Calculated properties

When SnAu2InAg (P3m1) (+2.4% (10-10) biaxial strain) is calculated with PBEsol, the electronic density of states near the Fermi level (within about 0.2 eV) is 0.367 states/eV per atom.
When Ni3Sn2Bi2 (Cm) (+3% uniaxial strain along [100]) is calculated with PBE, the electronic density of states near the Fermi level (within about 0.2 eV) is 0.529 states/eV per atom, the strain energy Es is 5.504 meV/atom and the σ (uniaxial, tension positive) is 2.717 GPa.
When Pt4GeSi3 (Pm) (+2.4% uniaxial deformation along [100], cell otherwise fixed) is calculated with PBEsol, the electronic density of states near the Fermi level (within about 0.2 eV) is 0.249 states/eV per atom, the strain energy Es is 6.927 meV/atom and the σ (uniaxial, tension positive) is 5.944 GPa.
We ran PBE+D3 on Cd4SrBaSi4 (Cm) (+3% (001) biaxial strain) and found that its electronic density of states near the Fermi level (within about 0.2 eV) is 0.307 states/eV per atom.
When WPbS3Se (P3m1) (same cell size and shape as SnWS3Se) is calculated with rev-vdW-DF2, the electronic density of states near the Fermi level (within about 0.2 eV) is 0.662 states/eV per atom.
We ran r²SCAN on InBAsSb (Pmm2) and found that its electronic density of states near the Fermi level (within about 0.2 eV) is 0.429 states/eV per atom and its average vF is 6.612 10⁵ m/s.
When SnZr3 (Fm-3m) (+4.5% uniaxial deformation along [111], cell otherwise fixed) is calculated with PBEsol, the electronic density of states near the Fermi level (within about 0.2 eV) is 1.528 states/eV per atom, the average vF is 2.068 10⁵ m/s, the strain energy Es is 22.34 meV/atom and the σ (uniaxial, tension positive) is 6.922 GPa.
We ran PBE on Zr4Al2CN (P-3m1) and found that its electronic density of states near the Fermi level (within about 0.2 eV) is 0.366 states/eV per atom.
When NaLiFe2P2 (P4mm) (-0.5% biaxial strain in the (001) plane) is calculated with SCAN, the electronic density of states near the Fermi level (within about 0.2 eV) is 0.408 states/eV per atom.
We ran r²SCAN on CuAg2Co (P-6m2) and found that its electronic density of states near the Fermi level (within about 0.2 eV) is 0.431 states/eV per atom, its average vF is 6.510 10⁵ m/s, its spin polarization near the Fermi level is -37.54 % and its maximum spin magnetic moment on a single atom is 2.098 Bohr magnetons.
When SnIn (P63/mmc) (+1% (11-20) biaxial strain) is calculated with PBE+D3(BJ), the electronic density of states near the Fermi level (within about 0.2 eV) is 0.556 states/eV per atom, the strain energy Es is 0.646 meV/atom and the mean in-plane stress (negative in compression) is 0.362 GPa.
When ZrNbCN (P4/mmm) (+1% biaxial strain in the (001) plane) is calculated with PBE, the electronic density of states near the Fermi level (within about 0.2 eV) is 0.382 states/eV per atom, the average vF is 7.525 10⁵ m/s, the strain energy Es is 4.317 meV/atom and the mean in-plane stress (negative in compression) is 5.987 GPa.
We ran r²SCAN on platinum dialuminide (I4/mmm) (-1% (001) biaxial strain) and found that its electronic density of states near the Fermi level (within about 0.2 eV) is 0.218 states/eV per atom, its average vF is 9.883 10⁵ m/s, its strain energy Es is 2.889 meV/atom and its mean in-plane stress (negative in compression) is -3.168 GPa.
We ran r²SCAN on GeSiCSn (P3m1) and found that its electronic density of states near the Fermi level (within about 0.2 eV) is 0.046 states/eV per atom.
When Zn3CrAs2Cl2 (Cmm2) (under +4.5% shear between [010] and [001]) is calculated with PW91, the electronic density of states near the Fermi level (within about 0.2 eV) is 0.228 states/eV per atom, the spin polarization near the Fermi level is 95.39 % and the maximum spin magnetic moment on a single atom is 3.694 Bohr magnetons.
We ran PBEsol on Nb2CN (P3m1) and found that its electronic density of states near the Fermi level (within about 0.2 eV) is 0.698 states/eV per atom and its average vF is 3.667 10⁵ m/s.
We ran LDA on Si3C2 (R3m) (-1.5% biaxial strain in the (0001) plane) and found that its electronic density of states near the Fermi level (within about 0.2 eV) is 0.159 states/eV per atom.
When ZrHfN2 (P4/mmm) is calculated with revPBE, the electronic density of states near the Fermi level (within about 0.2 eV) is 0.313 states/eV per atom and the average vF is 10.09 10⁵ m/s.
When BiRuO3 (R3c) is calculated with PBE, the electronic density of states near the Fermi level (within about 0.2 eV) is 0.598 states/eV per atom.
When NiAs (P63/mmc) (started as wurtzite) is calculated with PBEsol (remark: doubtful), the electronic density of states near the Fermi level (within about 0.2 eV) is 0.723 states/eV per atom and the average vF is 5.282 10⁵ m/s.
When Al3CuIr (P3m1) (same cell size and shape as CoCuAl3) is calculated with SCAN, the electronic density of states near the Fermi level (within about 0.2 eV) is 0.182 states/eV per atom.
When VTaS5 (I4mm) (at 4 gigapascals) is calculated with PBE, the electronic density of states near the Fermi level (within about 0.2 eV) is 0.522 states/eV per atom.
We ran LDA on PbCrO4 (Cmmm) (+1% biaxial strain in (001), no Poisson relaxation) and found that its electronic density of states near the Fermi level (within about 0.2 eV) is 0.405 states/eV per atom, its spin polarization near the Fermi level is 91.52 % and its maximum spin magnetic moment on a single atom is 1.862 Bohr magnetons.
When VHfS4 (P-6m2) (+0.8% (0001) biaxial strain) is calculated with LDA, the electronic density of states near the Fermi level (within about 0.2 eV) is 0.425 states/eV per atom, the spin polarization near the Fermi level is -50.69 % and the maximum spin magnetic moment on a single atom is 0.639 Bohr magnetons.